1. ordered Cd0.5Hg0.5S (space group P4/mmm): LAK average volume per atom 22.1 Å^3/atom